DFT results

compound; case; functional; remark; Zr 3d5/2 binding energy shift relative to the substrate peak [eV]
bare, unpassivated (-111) surface of the monoclinic polymorph of ZrO2; "surface Zr atom (bonded to 6 O, and to Br of the adsorbate; 1.3 Å below the adsorbate-free surface's top heavy atom; one of 3 alike) beside reacted SiBr4 (split into Br3Si (on O and Zr) and Br (on Zr)), coverage 0.75 per nm²"; HSE06 ΔSCF on r2SCAN+rVV10 geometries; "its lab check passed, but had no case like this; other products may be lower; less sure for a transition metal in a compound"; -0.04